First-principles data

crystal, system, method, remark, total energy referenced to the polar configuration [meV per 10-atom cell]
CuInP2S6-type AgGaP2Se6 monolayer, "with no polar displacement, on the polar form's lattice", r²SCAN, not checked against measurements; it has no polar well, -0.01
CuInP2S6-type CuLaP2Se6 monolayer, "with no polar displacement, on the polar form's lattice", LDA, not checked against measurements, 136.44